Simulation summary

(100) InGaSSe surface (Pmn21), film 9.7 angstroms in thickness by r2SCAN -> ionization potential 5.69 eV
BaZnBiSb (I4/mmm), (100) surface, 6.8 Å film by HSE06 (remark: doubtful: it includes the strain energy of another functional's geometry) -> specific surface energy 0.58 J/m²
Li2ZnSiS4 (I-4), (100) surface, 8.3 Å film by PBEsol -> specific surface energy 0.59 J/m²
LiSrZnF6 (P312) by PET-MAD-S 1.6 (machine-learned potential) -> formation energy from the elements -2.97 eV/atom
RhCu8 (I4/mmm), Ag_Cu (next to 10 Cu and 2 Rh), sublattice concentration 1/24 by r2SCAN+SOC (remark: doubtful: it includes the strain energy of another functional's geometry) -> substitutional energy 0.58 eV
CuIn2Se3Cl (Cm) by r2SCAN -> lattice parameter a 13.47 angstrom, lattice parameter b 4.116 angstrom, lattice parameter c 7.066 angstrom, density 4.855 g/cm³, mean nearest-neighbour (NN) spacing 2.455 angstrom, conventional-cell β 98.95 degrees
tetradymite-type Bi2Se2Te, Cl_Te, sublattice concentration 1/7 by r2SCAN+D3(BJ) -> lattice parameter a 4.243 angstrom, lattice parameter c 29.79 angstrom, average distance from the dopant site to its 6 nearest neighbors 3.245 angstrom, relative change in volume per atom -0.206 %
Ca3Hf2ZrAs6 (C2/m), neutral V_Ca (site 1 of 2), 36-atom supercell, referenced to the pure elements by PBEsol -> formation energy 4.16 eV
Ag7Al (I4/mmm), (100) surface, 8.1 Å film by r2SCAN -> N(E) within ~0.2 eV of EF 0.340 states/eV per atom
AcCN2F (P21/m) by HSEsol -> calculated largest gap near EF 4.619 eV, calculated HOMO-LUMO gap 4.619 eV
(101) Ta5Fe surface (P4/mmm), film 6.0 angstroms in thickness by PBEsol -> magnetic moment 0.00 μB per atom
Rh3NiZn4 (P4/mmm), Ag_Rh (8-fold site), sublattice concentration 1/12 by BLYP (remark: doubtful: it includes the strain energy of another functional's geometry) -> substitutional energy 0.25 eV